Computed values

We ran HISS on a (101) slab of Rh₂BaGe₂ [I4/mmm, No. 139] (film thickness 11.8 Å) and found that its work function φ is 4.06 eV.
We ran DFT-LDA on a (110) slab of InRh₈ [I4/mmm, No. 139] (film thickness 11.5 Å) and found that its work function φ is 5.22 eV.
When a (112̄0) slab of CrMo₂VN₄ [P3m1, No. 156] (film thickness 4.2 Å) is calculated with r²SCAN+rVV10, the work function φ is 4.11 eV.
We ran GGA-PBEsol on the (10-10) surface of Ta2Mo [P-3m1] (11.9 Å film) and found that its work function φ is 4.08 eV.
When a (100) slab of CoIrTi₆ [I4/mmm, No. 139] (film thickness 4.3 Å) is calculated with r²SCAN, the work function φ is 4.07 eV.
We ran DFT-LDA on a (110) film of CrIr4 (about 8 Å thick ({210} on the underlying cubic axes)) (remark: doubtful) and found that its work function φ is 5.31 eV.
When a (100) slab of Ga₃NiLa [I4̄m2, No. 119] (film thickness 8.4 Å) is calculated with HISS+SOC, the work function φ is 3.82 eV.
When a (101̄0) slab of ZrMgSb₂ [P3̄m1, No. 164] (film thickness 14.1 Å) is calculated with GGA-PBEsol, the work function φ is 4.77 eV.